Calculated properties

BaSe2 [C2/c], As on Se's site by r2SCAN+rVV10 with HSE06 band edges => photoluminescence linewidth at 300 K for recombination of a valence-band hole with the defect in charge state -1 0.35 eV